DFT results

Crystal & Symmetry & Functional & Atomic volume [A^3/atom] \\
\hline
Ba-Mg-Cu compound BaMgCu2 & No. 166 & GGA-PBEsol & 23.8 \\